Relaxed structures from a DFT study of Y substituting for Hf at the (-111) twin boundary in monoclinic HfO2

They can include metastable forms and reference structures, such as a clean host or a free molecule. Learned potentials proposed many of the starting structures, and made any amorphous part.

A periodic cell (119 Hf, 240 O and 1 Y atoms, charge -1), relaxed in r2SCAN:
360
Lattice="10.2331 -6.5272 0 9.9524 6.5272 0 3.0351 1.2752 31.4417" pbc="T T T"
O 4.54 1.317 0.112
O 11.268 1.318 0.112
O 17.997 1.317 0.112
O 1.654 0.69 0.471
O 8.383 0.689 0.471
O 15.111 0.69 0.471
O 10.025 -2.749 0.698
O 6.519 3.778 0.698
O 13.249 3.779 0.698
O 6.273 -0.593 0.901
O 13 -0.593 0.9
O 9.497 5.934 0.9
Hf 9.952 -4.959 0.954
Hf 6.447 1.569 0.955
Hf 13.175 1.568 0.955
Hf 8.28 -1.399 1.167
Hf 15.008 -1.399 1.166
Hf 11.505 5.129 1.166
Hf 5.068 -2.088 1.571
Hf 11.796 -2.088 1.571
Hf 8.292 4.438 1.569
O 6.989 -2.959 1.662
O 13.716 -2.958 1.662
Hf 3.269 1.526 1.68
Hf 9.998 1.526 1.68
Hf 16.726 1.526 1.679
O 10.213 3.569 1.662
O 3.48 -0.635 2.014
O 10.208 -0.635 2.014
O 16.936 -0.635 2.013
O 11.516 -4.108 2.263
O 8.012 2.419 2.262
O 14.74 2.419 2.262
O 8.734 -4.921 2.579
O 5.229 1.608 2.579
O 11.958 1.606 2.579
O 8.001 -0.953 3.224
O 14.728 -0.953 3.223
O 11.224 5.576 3.223
O 5.222 -1.787 3.609
O 11.95 -1.786 3.609
O 8.446 4.74 3.607
O 3.029 1.315 3.849
O 9.758 1.315 3.849
O 16.486 1.315 3.848
Hf 3.207 -0.873 4.141
Hf 9.935 -0.873 4.142
Hf 16.663 -0.873 4.139
O 9.778 -2.913 4.257
O 6.274 3.614 4.258
O 13.002 3.614 4.256
Hf 11.728 -3.83 4.412
Hf 8.223 2.697 4.412
Hf 14.951 2.697 4.412
Hf 8.485 -4.473 4.584
Hf 4.98 2.054 4.585
Hf 11.708 2.054 4.585
O 6.928 1.168 4.749
O 13.655 1.167 4.75
O 10.432 -5.36 4.751
Hf 6.74 -0.864 4.839
Hf 13.467 -0.864 4.839
Hf 9.965 5.662 4.837
O 6.97 -3.057 5.145
O 13.698 -3.057 5.146
O 10.194 3.47 5.146
O 4.749 0.027 5.339
O 11.476 0.028 5.344
O 18.206 0.027 5.339
O 8.662 -0.761 5.73
O 15.389 -0.761 5.726
O 11.885 5.762 5.727
O 11.515 -3.374 6.398
O 8.013 3.149 6.398
O 14.739 3.151 6.397
O 8.715 -4.201 6.764
O 5.209 2.327 6.766
O 11.937 2.326 6.766
O 6.489 -1.091 6.983
O 13.216 -1.09 6.983
O 9.713 5.436 6.982
Hf 6.724 -3.286 7.296
Hf 13.451 -3.287 7.298
Hf 9.949 3.241 7.299
O 3.029 1.204 7.395
O 9.76 1.205 7.409
O 16.487 1.207 7.399
Hf 18.436 0.315 7.546
Hf 4.977 0.317 7.553
Hf 11.704 0.316 7.557
Hf 8.46 -0.348 7.742
Hf 15.187 -0.344 7.736
Hf 11.684 6.179 7.739
O 3.681 -1.241 7.858
O 10.411 -1.241 7.863
O 17.136 -1.238 7.855
Hf 10.219 -3.276 7.986
Hf 6.715 3.255 7.984
Hf 13.442 3.252 7.986
O 10.459 -5.467 8.291
O 6.955 1.061 8.289
O 13.676 1.062 8.289
O 8.234 -2.365 8.496
O 14.962 -2.361 8.492
O 11.459 4.161 8.498
O 12.156 -3.191 8.874
O 15.381 3.346 8.87
O 8.654 3.351 8.873
O 4.766 0.745 9.534
O 18.233 0.737 9.534
O 11.502 0.74 9.553
O 1.97 -0.072 9.915
O 8.7 -0.068 9.921
O 15.418 -0.057 9.913
O 9.973 -3.496 10.123
O 6.469 3.023 10.118
O 13.206 3.026 10.128
Hf 6.707 0.842 10.446
Hf 13.423 0.824 10.448
O 6.517 -1.197 10.51
O 13.233 -1.206 10.499
Hf 20.164 0.832 10.454
O 9.745 5.325 10.539
Hf 8.462 -2.087 10.697
Hf 15.186 -2.084 10.684
Hf 11.689 4.44 10.703
Hf 11.94 -2.748 10.881
Hf 8.444 3.776 10.883
Hf 15.172 3.803 10.87
O 13.9 -3.64 11.017
O 10.407 2.877 11.008
O 17.116 2.882 11.005
Hf 3.478 0.849 11.142
Hf 16.959 0.84 11.131
Hf 10.211 0.848 11.159
O 10.42 -1.337 11.424
O 17.152 -1.347 11.4
O 13.644 5.187 11.429
O 11.722 -4.774 11.65
O 14.951 1.749 11.671
O 8.226 1.752 11.655
O 5.417 0.909 12.015
O 18.875 0.931 12.029
O 12.183 0.91 12.069
O 14.934 -1.561 12.641
O 8.224 -1.64 12.682
O 11.466 4.881 12.692
O 12.151 -2.452 13.022
O 8.674 4.072 13.013
O 15.399 4.085 13.005
O 3.227 0.605 13.275
O 9.966 0.622 13.277
O 16.702 0.607 13.264
O 6.462 2.926 13.529
O 9.945 -3.588 13.574
Hf 16.903 -1.564 13.574
Hf 10.183 -1.543 13.589
O 13.213 2.932 13.616
Hf 13.409 4.981 13.606
Hf 15.127 2.058 13.716
Hf 11.882 -4.453 13.821
Hf 8.395 2.083 13.828
Hf 5.185 1.378 14.043
Hf 11.912 1.391 14.108
Hf 18.627 1.378 14.093
O 20.565 0.511 14.24
Hf 7.003 -1.577 14.301
Hf 13.722 -1.603 14.279
O 7.15 0.523 14.253
Hf 10.215 4.941 14.295
O 13.785 -3.759 14.478
O 13.95 0.579 14.474
O 10.293 2.763 14.518
O 16.89 2.729 14.586
O 18.498 -0.768 14.833
O 5.064 -0.714 14.805
O 11.791 -0.704 14.818
O 15.626 -1.473 15.094
O 8.917 -1.31 15.15
O 12.12 5.215 15.183
O 11.637 -3.9 15.855
O 5.358 2.164 15.945
O 18.836 2.255 15.946
O 8.135 2.753 15.877
O 12.104 2.209 15.995
O 14.822 3.303 16.192
O 13.468 -1.981 16.447
O 6.99 -1.918 16.502
O 10.102 4.597 16.496
O 3.552 0.339 16.649
O 10.246 0.407 16.589
O 17.089 0.445 16.61
Hf 13.67 -4.123 16.726
Hf 10.155 2.452 16.755
Hf 16.869 2.473 16.801
Hf 5.036 -1.129 16.953
Hf 18.508 -0.954 16.997
Hf 11.796 -0.906 17.036
Y 15.157 -0.552 17.117
Hf 8.461 -0.532 17.153
Hf 11.688 6.007 17.171
Hf 10.221 -4.112 17.401
O 6.495 0.313 17.376
O 19.962 0.377 17.431
Hf 6.705 2.37 17.402
Hf 13.414 2.47 17.486
O 13.093 0.43 17.607
O 16.801 -2.016 17.69
O 9.997 -1.948 17.672
O 13.12 4.602 17.769
O 12.142 -4.979 18.035
O 8.616 1.543 18.025
O 15.331 1.618 18.016
O 4.663 2.553 18.358
O 11.347 2.608 18.401
O 18.136 2.575 18.377
O 12.124 -1.719 18.945
O 15.334 4.829 18.934
O 8.65 4.875 18.951
O 8.21 -0.868 19.276
O 11.412 5.703 19.316
O 14.954 -0.861 19.399
O 10.386 -3.914 19.603
O 6.881 2.595 19.601
O 13.592 2.628 19.644
Hf 10.178 -1.755 19.871
Hf 16.907 -1.754 19.858
O 3.644 0.318 19.947
O 10.379 0.309 19.897
O 17.117 0.318 19.891
Hf 13.378 4.806 19.906
Hf 11.903 -5.319 20.128
Hf 8.403 1.194 20.116
Hf 15.127 1.185 20.106
Hf 4.915 1.877 20.297
Hf 11.629 1.878 20.306
Hf 18.367 1.875 20.304
O 13.192 -3.788 20.549
Hf 6.671 -1.76 20.529
Hf 13.413 -1.752 20.546
O 16.412 2.734 20.535
Hf 9.894 4.781 20.545
O 9.668 2.734 20.561
O 6.441 0.422 20.843
O 13.153 0.434 20.857
O 19.889 0.441 20.865
O 15.396 -2.667 21.107
O 8.652 -2.631 21.094
O 11.863 3.904 21.106
O 11.444 -1.797 21.456
O 18.176 -1.801 21.451
O 14.685 4.726 21.459
O 8.62 0.68 22.112
O 15.345 0.711 22.113
O 11.838 7.222 22.122
O 4.691 1.545 22.491
O 11.409 1.562 22.489
O 18.139 1.561 22.491
O 6.903 -1.547 22.702
O 13.634 -1.544 22.703
O 10.119 4.989 22.718
Hf 6.667 0.636 22.996
Hf 13.394 0.649 22.994
Hf 20.12 0.647 23.006
O 10.367 -3.839 23.088
O 6.868 2.678 23.093
O 13.585 2.689 23.094
Hf 15.141 -2.959 23.26
Hf 8.408 -2.95 23.266
Hf 11.628 3.579 23.271
Hf 11.661 -2.295 23.432
Hf 8.153 4.231 23.432
Hf 14.886 4.228 23.437
O 9.706 -1.41 23.637
O 16.432 -1.41 23.625
O 12.929 5.12 23.631
Hf 3.174 0.635 23.698
Hf 9.9 0.634 23.696
Hf 16.625 0.635 23.694
O 13.17 -3.704 24.003
O 9.661 2.821 24.008
O 16.391 2.824 24.009
O 5.16 -0.287 24.224
O 11.886 -0.28 24.218
O 18.608 -0.279 24.223
O 7.951 0.577 24.593
O 14.679 0.579 24.593
O 21.408 0.586 24.6
O 15.34 -3.437 25.261
O 11.833 3.094 25.264
O 18.563 3.09 25.261
O 11.422 -2.612 25.62
O 7.916 3.917 25.621
O 14.644 3.915 25.624
O 3.408 0.851 25.855
O 10.135 0.852 25.855
O 16.861 0.852 25.855
Hf 13.4 -3.494 26.165
O 6.886 -1.457 26.187
O 13.614 -1.456 26.185
Hf 9.893 3.034 26.168
Hf 16.623 3.032 26.169
O 10.109 5.072 26.186
Hf 11.653 -0.59 26.383
Hf 18.38 -0.588 26.385
Hf 14.877 5.937 26.386
Hf 8.162 0.092 26.574
Hf 14.89 0.093 26.574
Hf 11.386 6.62 26.577
Hf 9.903 -3.509 26.824
O 6.194 0.969 26.771
O 12.921 0.97 26.768
O 19.649 0.969 26.773
Hf 6.398 3.018 26.824
Hf 13.126 3.018 26.827
O 9.677 -1.323 27.098
O 16.404 -1.322 27.099
O 12.9 5.205 27.1
O 11.876 -4.406 27.403
O 8.371 2.121 27.403
O 15.099 2.121 27.405
O 14.669 -3.556 27.78
O 11.163 2.972 27.783
O 17.893 2.971 27.782
O 11.896 -1.259 28.323
O 18.624 -1.261 28.324
O 15.12 5.266 28.325
O 7.946 -0.229 28.72
O 14.674 -0.228 28.72
O 11.169 6.298 28.722
O 10.14 -3.302 28.96
O 6.635 3.225 28.96
O 13.363 3.225 28.962
Hf 9.857 -1.12 29.258
Hf 16.585 -1.12 29.258
O 3.336 0.949 29.348
O 10.064 0.949 29.349
O 16.793 0.949 29.348
Hf 13.081 5.408 29.259
Hf 8.073 1.81 29.54
Hf 14.802 1.809 29.541
Hf 21.53 1.81 29.541
Hf 4.771 2.403 29.753
Hf 11.499 2.403 29.754
Hf 18.228 2.403 29.753
Hf 13.122 -1.163 29.919
Hf 9.617 5.364 29.92
Hf 16.347 5.364 29.92
O 6.241 0.91 30.071
O 12.97 0.91 30.072
O 19.698 0.91 30.072
O 13.047 -3.322 30.206
O 9.542 3.205 30.207
O 16.271 3.205 30.207
O 8.419 -1.97 30.516
O 15.146 -1.971 30.515
O 11.642 4.559 30.519
O 11.173 -0.962 30.747
O 17.901 -0.962 30.746
O 14.397 5.566 30.747

A periodic cell (120 Hf and 240 O atoms), relaxed in r2SCAN:
360
Lattice="10.2331 -6.5272 0 9.9524 6.5272 0 3.0351 1.2752 31.4417" pbc="T T T"
O 4.54 1.32 0.112
O 11.268 1.32 0.112
O 17.997 1.32 0.112
O 1.655 0.695 0.471
O 8.383 0.694 0.471
O 15.111 0.695 0.471
O 10.029 -2.743 0.695
O 6.523 3.784 0.695
O 13.252 3.784 0.695
O 6.274 -0.588 0.9
O 13.001 -0.588 0.899
O 9.498 5.939 0.899
Hf 9.953 -4.954 0.954
Hf 6.447 1.573 0.955
Hf 13.176 1.573 0.955
Hf 8.281 -1.395 1.166
Hf 15.009 -1.395 1.165
Hf 11.505 5.133 1.165
Hf 5.069 -2.081 1.575
Hf 11.797 -2.081 1.576
Hf 8.293 4.446 1.574
O 6.989 -2.953 1.663
O 13.717 -2.953 1.663
Hf 3.269 1.532 1.681
Hf 9.998 1.531 1.681
Hf 16.726 1.532 1.679
O 10.213 3.574 1.663
O 3.48 -0.629 2.015
O 10.208 -0.63 2.016
O 16.937 -0.63 2.014
O 11.517 -4.102 2.265
O 8.013 2.425 2.265
O 14.741 2.425 2.264
O 8.736 -4.914 2.58
O 5.231 1.614 2.581
O 11.959 1.613 2.581
O 8.002 -0.945 3.227
O 14.73 -0.946 3.225
O 11.227 5.582 3.225
O 5.224 -1.778 3.612
O 11.952 -1.777 3.613
O 8.448 4.749 3.611
O 3.031 1.323 3.851
O 9.76 1.323 3.852
O 16.488 1.323 3.85
Hf 3.211 -0.864 4.141
Hf 9.937 -0.864 4.143
Hf 16.666 -0.865 4.14
O 9.782 -2.904 4.26
O 6.277 3.623 4.262
O 13.005 3.623 4.259
Hf 11.731 -3.822 4.414
Hf 8.226 2.705 4.414
Hf 14.954 2.704 4.412
Hf 8.488 -4.464 4.582
Hf 4.983 2.063 4.585
Hf 11.711 2.063 4.584
O 10.435 -5.351 4.756
Hf 6.743 -0.855 4.84
Hf 13.471 -0.856 4.839
O 6.93 1.177 4.755
O 13.658 1.176 4.755
Hf 9.969 5.67 4.837
O 6.974 -3.048 5.149
O 10.197 3.479 5.15
O 13.702 -3.048 5.151
O 4.752 0.038 5.347
O 11.479 0.038 5.35
O 18.209 0.038 5.345
O 8.665 -0.752 5.735
O 15.394 -0.752 5.731
O 11.89 5.773 5.732
O 11.521 -3.364 6.404
O 8.017 3.16 6.405
O 14.744 3.161 6.402
O 8.719 -4.188 6.771
O 5.214 2.341 6.774
O 11.94 2.34 6.773
O 6.494 -1.079 6.989
O 13.222 -1.08 6.989
O 9.718 5.447 6.986
Hf 6.732 -3.274 7.295
Hf 13.459 -3.274 7.3
Hf 9.954 3.253 7.3
O 3.035 1.218 7.406
O 9.764 1.218 7.414
O 16.493 1.219 7.409
Hf 18.443 0.327 7.544
Hf 4.983 0.33 7.556
Hf 11.709 0.327 7.553
Hf 8.465 -0.335 7.741
Hf 15.195 -0.334 7.735
Hf 11.691 6.193 7.737
O 3.686 -1.227 7.868
O 10.414 -1.227 7.87
O 17.142 -1.226 7.863
Hf 10.226 -3.263 7.987
Hf 6.721 3.267 7.987
Hf 13.448 3.266 7.985
O 10.466 -5.454 8.295
O 6.959 1.073 8.298
O 13.682 1.072 8.295
O 8.239 -2.35 8.507
O 14.967 -2.348 8.508
O 11.462 4.179 8.507
O 12.164 -3.173 8.883
O 8.66 3.36 8.882
O 15.388 3.358 8.874
O 18.246 0.747 9.54
O 4.775 0.756 9.548
O 11.506 0.749 9.556
O 1.974 -0.048 9.929
O 8.704 -0.047 9.934
O 15.429 -0.049 9.924
O 9.982 -3.486 10.132
O 6.477 3.04 10.13
O 13.21 3.044 10.13
Hf 13.429 0.841 10.44
O 6.525 -1.181 10.521
O 13.248 -1.188 10.529
Hf 20.179 0.848 10.451
Hf 6.715 0.858 10.45
O 9.75 5.34 10.54
Hf 8.471 -2.072 10.696
Hf 15.196 -2.071 10.695
Hf 11.694 4.456 10.699
Hf 11.95 -2.731 10.883
Hf 8.452 3.795 10.883
Hf 15.18 3.82 10.863
O 13.907 -3.625 11.028
O 10.408 2.896 11.021
O 17.127 2.895 11.015
Hf 16.971 0.853 11.123
Hf 3.49 0.866 11.15
Hf 10.22 0.864 11.16
O 10.426 -1.325 11.432
O 17.155 -1.334 11.426
O 13.649 5.203 11.435
O 11.729 -4.754 11.683
O 8.228 1.774 11.681
O 14.958 1.766 11.66
O 5.43 0.931 12.033
O 18.896 0.931 12.038
O 12.182 0.935 12.061
O 8.232 -1.63 12.692
O 14.956 -1.584 12.688
O 11.463 4.909 12.696
O 12.164 -2.43 13.03
O 8.669 4.098 13.03
O 15.406 4.096 13.007
O 3.236 0.626 13.291
O 9.978 0.628 13.29
O 16.71 0.62 13.258
O 9.951 -3.574 13.592
Hf 10.191 -1.531 13.591
Hf 16.916 -1.541 13.59
O 6.459 2.955 13.581
O 13.214 2.953 13.618
Hf 13.416 4.996 13.6
Hf 15.131 2.071 13.69
Hf 11.889 -4.42 13.822
Hf 8.394 2.104 13.827
Hf 5.188 1.383 14.059
Hf 11.924 1.399 14.093
Hf 18.636 1.39 14.077
Hf 7.012 -1.569 14.305
Hf 13.74 -1.585 14.303
O 7.16 0.542 14.28
O 20.599 0.551 14.312
Hf 10.231 4.954 14.301
O 13.932 0.59 14.399
O 13.773 -3.749 14.517
O 10.281 2.77 14.53
O 16.892 2.73 14.587
O 5.073 -0.715 14.811
O 11.817 -0.718 14.832
O 18.51 -0.733 14.842
O 8.926 -1.304 15.161
O 15.64 -1.337 15.174
O 12.129 5.205 15.183
O 11.632 -3.667 15.922
O 8.13 2.836 15.922
O 5.356 2.173 15.955
O 12.102 2.204 15.987
O 18.801 2.201 15.962
O 14.835 3.281 16.225
O 13.636 -1.956 16.51
O 6.992 -1.934 16.509
O 10.119 4.586 16.508
O 3.55 0.336 16.647
O 10.289 0.375 16.631
O 16.998 0.376 16.648
Hf 13.67 -4.127 16.749
Hf 10.157 2.432 16.759
Hf 16.861 2.459 16.791
Hf 5.033 -1.141 16.956
Hf 11.8 -1.003 16.991
Hf 18.507 -1 16.991
Hf 15.193 -0.561 17.151
Hf 8.468 -0.545 17.159
Hf 11.685 5.982 17.169
Hf 10.205 -4.123 17.405
O 6.493 0.306 17.367
O 13.209 0.344 17.432
O 19.927 0.351 17.43
Hf 6.699 2.35 17.41
Hf 13.412 2.425 17.468
O 9.972 -1.971 17.686
O 16.69 -1.982 17.679
O 13.115 4.578 17.76
O 12.111 -5.012 18.002
O 8.615 1.515 18.012
O 15.314 1.498 17.976
O 4.658 2.518 18.366
O 11.369 2.544 18.391
O 18.109 2.551 18.374
O 12.119 -1.719 18.922
O 8.612 4.806 18.92
O 15.33 4.816 18.929
O 8.199 -0.877 19.28
O 14.927 -0.884 19.273
O 11.396 5.678 19.306
O 10.375 -3.933 19.591
O 6.874 2.585 19.591
O 13.604 2.594 19.619
Hf 10.163 -1.768 19.869
Hf 16.892 -1.775 19.86
O 3.629 0.298 19.935
O 10.369 0.29 19.916
O 17.095 0.29 19.898
Hf 13.375 4.784 19.896
Hf 11.889 -5.345 20.121
Hf 8.397 1.175 20.119
Hf 15.125 1.166 20.113
Hf 4.902 1.855 20.303
Hf 11.627 1.855 20.315
Hf 18.358 1.855 20.304
O 13.176 -3.806 20.522
Hf 6.663 -1.773 20.531
Hf 13.395 -1.775 20.532
O 9.666 2.717 20.538
O 16.394 2.715 20.513
Hf 9.883 4.757 20.537
O 6.428 0.409 20.837
O 13.157 0.406 20.837
O 19.874 0.418 20.847
O 8.639 -2.653 21.081
O 15.372 -2.654 21.079
O 11.859 3.88 21.089
O 11.447 -1.83 21.437
O 7.936 4.704 21.436
O 14.677 4.703 21.448
O 8.609 0.677 22.107
O 15.338 0.682 22.099
O 11.827 7.213 22.108
O 4.677 1.544 22.479
O 11.406 1.545 22.481
O 18.128 1.548 22.477
O 6.895 -1.56 22.694
O 13.623 -1.56 22.691
O 10.112 4.97 22.696
Hf 6.66 0.627 22.997
Hf 13.389 0.629 22.996
Hf 20.114 0.632 23.001
O 10.356 -3.854 23.08
O 6.855 2.671 23.078
O 13.581 2.672 23.082
Hf 8.402 -2.964 23.267
Hf 15.131 -2.967 23.265
Hf 11.625 3.564 23.27
Hf 11.654 -2.311 23.431
Hf 8.147 4.216 23.431
Hf 14.878 4.215 23.436
O 9.7 -1.42 23.613
O 16.426 -1.421 23.61
O 12.921 5.108 23.612
Hf 3.164 0.623 23.695
Hf 9.893 0.622 23.696
Hf 16.622 0.622 23.695
O 13.161 -3.716 23.998
O 9.656 2.81 23.999
O 16.384 2.81 24
O 5.149 -0.293 24.211
O 11.879 -0.293 24.209
O 18.602 -0.291 24.211
O 7.945 0.565 24.586
O 14.674 0.563 24.582
O 21.401 0.566 24.587
O 15.334 -3.442 25.253
O 11.829 3.086 25.256
O 18.557 3.085 25.254
O 11.415 -2.618 25.611
O 7.909 3.91 25.61
O 14.638 3.909 25.614
O 3.4 0.843 25.846
O 10.129 0.842 25.846
O 16.855 0.843 25.846
Hf 13.395 -3.502 26.166
O 6.88 -1.463 26.181
O 13.608 -1.464 26.181
Hf 9.89 3.026 26.167
Hf 16.619 3.026 26.168
O 10.103 5.064 26.181
Hf 11.649 -0.598 26.385
Hf 18.377 -0.597 26.385
Hf 14.873 5.93 26.386
Hf 8.157 0.085 26.577
Hf 14.885 0.086 26.576
Hf 11.381 6.613 26.577
Hf 9.899 -3.516 26.824
O 6.189 0.964 26.759
O 12.917 0.964 26.757
O 19.645 0.964 26.76
Hf 6.394 3.011 26.824
Hf 13.122 3.012 26.826
O 9.673 -1.329 27.095
O 16.401 -1.329 27.095
O 12.896 5.199 27.096
O 11.871 -4.411 27.397
O 8.367 2.117 27.396
O 15.095 2.116 27.397
O 14.666 -3.565 27.774
O 11.161 2.963 27.775
O 17.89 2.963 27.775
O 11.894 -1.261 28.321
O 18.622 -1.262 28.322
O 15.117 5.265 28.322
O 7.943 -0.23 28.715
O 14.671 -0.23 28.714
O 11.166 6.298 28.715
O 10.138 -3.306 28.956
O 6.633 3.221 28.955
O 13.361 3.221 28.956
Hf 9.857 -1.12 29.258
Hf 16.585 -1.12 29.257
O 3.332 0.948 29.346
O 10.061 0.948 29.347
O 16.789 0.948 29.347
Hf 13.08 5.407 29.258
Hf 8.071 1.81 29.543
Hf 14.8 1.81 29.543
Hf 21.528 1.81 29.543
Hf 4.77 2.402 29.753
Hf 11.498 2.402 29.755
Hf 18.227 2.402 29.754
Hf 13.122 -1.164 29.92
Hf 9.617 5.363 29.921
Hf 16.346 5.364 29.92
O 6.241 0.909 30.073
O 12.97 0.909 30.072
O 19.698 0.909 30.073
O 13.045 -3.322 30.205
O 9.541 3.205 30.205
O 16.269 3.205 30.205
O 8.418 -1.974 30.508
O 15.145 -1.975 30.506
O 11.641 4.553 30.509
O 11.172 -0.961 30.746
O 17.9 -0.962 30.746
O 14.396 5.566 30.746
